Simulation summary

## CC(O)CO(ads) on Mo(111)
rev-vdW-DF2 results
remark: this method missed its lab check
formation energy w.r.t. CH₄(g) + H₂O(g) + H₂(g): 2.70 eV

## N-doped amorphous In-Ga-O (one N_O, In:Ga = 1:1), O site, d(Ga–O) = 1.90, 1.92 Å and d(In–O) = 2.24 Å in the defect-free cell
HSE06 results
remark: a learned potential made the glass; not checked against measurements, and a related check on crystals missed; a single hole may be bound too weakly; one site in one model; may include the glass's own relaxation
E_CBM - E(0/-1): 0.90 eV
acceptor ionization energy (0/-1): 1.73 eV

## perovskite compound SrTiO₃, (111)-oriented film under +0.5% biaxial strain, space group Cc
r2SCAN+rVV10 results
remark: not checked against measurements; its symmetry isn't settled
strain energy with respect to the stress-free structure: 3.0 meV per formula unit
mean biaxial stress (negative if compressive): 1.6 GPa

## Pca2₁ ZrO₂ with 3.12% Ca on cation sites, compensated by vacancies on 1.56% of O sites, +3% biaxial strain relative to the polar phase's (111) plane, lowest-energy orientation for this phase, one Zr₃₁CaO₆₃ SQS cell
r2SCAN results
remark: not checked against measurements
film energy relative to the polar orthorhombic phase (Pca2_1) film: 0.0 meV per formula unit

## SiH₂I₂ + BH₃ → SiH₃I + BH₂I (gas-phase ligand exchange)
transition-state theory with Eckart tunneling on CCSD(T)//ωB97X-D3(BJ) results
remark: not checked against measurements; its basis overbinds saddles with such heavy atoms, so the barrier is probably too low
log₁₀ of the rate coefficient in cm³ molecule⁻¹ s⁻¹ at 100 °C in the high-pressure limit: -20.3
log₁₀ of the rate coefficient in cm³ molecule⁻¹ s⁻¹ at 200 °C in the high-pressure limit: -18.8
log₁₀ of the rate coefficient in cm³ molecule⁻¹ s⁻¹ at 300 °C in the high-pressure limit: -17.8
log₁₀ of the rate coefficient in cm³ molecule⁻¹ s⁻¹ at 400 °C in the high-pressure limit: -17.1

## Al/Ir-terminated IrAl(110) with an adlayer of F atoms, 1.02 nm² surface supercell
optB88-vdW//rev-vdW-DF2 results
remark: not checked against measurements; the surface itself rearranges; may be far too high, as forms that rebuild the surface were set aside
E_form per adsorbate (mean, 11.7 nm⁻², F₂(g) reference): -3.57 eV
E_form per adsorbate (mean, 13.7 nm⁻², F₂(g) reference): -3.58 eV

## polar orthorhombic HfO₂ [Pca2₁], Hᵢ–Si_{Hf}, charge -1, C1 symmetry, local vibrational mode: the highest of 6, mainly a stretch of Si-H
r2SCAN results
anharmonic fundamental wavenumber without mode coupling: 2683 cm⁻¹
first overtone ν_02 (anharmonic): 5307 cm⁻¹
anharmonic fundamental frequency with H replaced by D: 1941 cm⁻¹
hydrogen-to-deuterium ratio of anharmonic vibrational wavenumbers: 1.382
relative anharmonic shift from the harmonic wavenumber: -2.2 %

## atomic Al incorporated interstitially in a-C:H ([H] = 36 at.%), charge state 0, averaged over the lowest-energy site in each cell
r2SCAN results
remark: this method missed its lab check; the glass is a bond-switching model; an electronic state is unsure
minimum interatomic distance to Al: 2.04 angstrom

## PSG with a cation fraction P/(P + Si) of 1/9 (model Si₃₂P₄O₇₄), one CH4 molecule
PBE0-D3(BJ) on r2SCAN+rVV10 geometries results
remark: not checked against measurements; the glass is a bond-switching model
solution energy at the most stable site (relative to the free gas, negative if bound, median of 5 cells): -0.29 eV

## (0001) face of ruthenium with 25% of its hcp hollows filled by oxygen in a 2×2 superstructure, N atom (bonded to 3 C, and to Ru of the surface; one of 2 alike) of intact adsorbed 1,3-dimethylimidazol-2-ylidene, areal coverage of 0.99 per square nanometer
r2SCAN+rVV10 results
remark: a bond of the surface opens
shortest N-C bond distance: 1.43 angstrom
longest N–C bond: 1.47 angstrom
nitrogen–ruthenium bond distance to the surface: 2.15 angstrom
vertical distance above the highest heavy atom of the adsorbate-free surface: 0.9 angstrom

## atomic O adsorbed on Ni/Si-terminated NiSi(111)
RPBE//rev-vdW-DF2 results
remark: the same calculation in rev-vdW-DF2 missed its lab check
ΔE_form (ref. H₂O(g) and H₂(g)): -0.91 eV

## clean TiN(100), S atom (bonded to H and C, and to Ti of the surface) of intact adsorbed PhSH, areal coverage of 0.86 per square nanometer
r2SCAN ΔSCF on r2SCAN+rVV10 geometries results
remark: its lab check passed, but had no case like this
Fermi-referenced S 2p3/2 XPS binding energy calibrated to a single measured peak: 164.54 eV

## zinc-blende SiGe [F-43m], vacancy of Si next to interstitial H, an ordered alloy, charge 0, spin 1/2, about Cs symmetry, nucleus: Ge with 3 Si at 2.39 to 2.40 Å, with the most spin
HSE06 results
atomic spin population (Voronoi partitioning): 0.432 electrons
N_s↑ − N_s↓ in the atom's PAW sphere: 0.047 electrons
p-projected spin magnetization within the atom's PAW sphere: 0.211 electrons
d contribution to the site's PAW-sphere spin magnetisation: -0.001 electrons

## gas-phase reaction BF₃ + HCl → BClF₂ + HF
transition-state theory with Eckart tunneling on PBE0-D3(BJ)//ωB97X-D3(BJ) results
remark: the same calculation in ωB97M-V missed its lab check on rates
log₁₀ of the rate coefficient in cm³ molecule⁻¹ s⁻¹ at 100 °C in the high-pressure limit: -27.2
log₁₀ of the rate coefficient in cm³ molecule⁻¹ s⁻¹ at 200 °C in the high-pressure limit: -24.1
log₁₀ of the rate coefficient in cm³ molecule⁻¹ s⁻¹ at 300 °C in the high-pressure limit: -22.1
log₁₀ of the rate coefficient in cm³ molecule⁻¹ s⁻¹ at 400 °C in the high-pressure limit: -20.6

## germanium (100) surface, 2×1 dimer reconstruction, with one hydrogen atom on each dimer atom, reaction Ge-H* + PH3 → Ge-PH2* + H2, surface cell area 1.28 nm², p = 10 Pa
transition-state theory on rev-vdW-DF2//r2SCAN+rVV10 results
remark: this method missed its lab check on sticking probabilities; with estimated vibrations
log₁₀ of the net reaction rate per surface site (s⁻¹) at 150 °C, side reactions ignored: -18.5
log₁₀ of the net reaction rate per surface site (s⁻¹) at 250 °C, side reactions ignored: -14.6
log₁₀ of the net reaction rate per surface site (s⁻¹) at 350 °C, side reactions ignored: -12.0
log₁₀ of the net reaction rate per surface site (s⁻¹) at 450 °C, side reactions ignored: -10.1

## cubic (zinc blende) GaN with 12.5 cation% substitutional Zn and compensating N vacancies (4.17% of N sites), zero external stress, random alloy modelled by one Ga₄₂Zn₆N₄₆ SQS
HSE06 on r2SCAN+rVV10 geometries results
remark: this method missed its lab check
calculated bandgap (counting any defect levels): 1.64 eV